Computed values

crystal, system, functional, m_loc (solute) [μ_B], ΔM_tot (defective minus pristine cell) [μ_B]
fcc cobalt, Zn_Co center, GGA-PBEsol, 0.0, -2.5
face-centered cubic aluminum, "Mn_Al-V_Al, lowest-energy structure on the migration pathway", r²SCAN, 3.3, 3.3